{"formula": "Mg2VO3", "sg": "P-3m1", "xc": "PET-OMat-S (machine-learned potential)", "remark": "doubtful: it relaxed to a cell whose proportions differ from the given one's by over 8%", "lowest optical phonon at the zone centre (negative if imaginary) [cm⁻¹]": 191.9}